| Crystal | Functional | Remark | Activation barrier relative to the adsorbed reactant [eV] |
|---|---|---|---|
| reaction CH<sub>2</sub>CHCH* → C<sub>2</sub>H<sub>2</sub>* + CH<sub>2</sub>* on Si-terminated MnP-type RhSi(011) (axes b < a < c) | r2SCAN+rVV10//rev-vdW-DF2 | the same calculation in rev-vdW-DF2 missed its lab check | 1.77 |
| dissociation of adsorbed CH<sub>3</sub>C(CH<sub>2</sub>)(CH<sub>3</sub>)N into adsorbed CH<sub>3</sub>C(CH<sub>2</sub>)CH<sub>3</sub> and adsorbed N on the N-terminated (10-11) surface of ε-TaN | RPBE//rev-vdW-DF2 | - | 0.60 |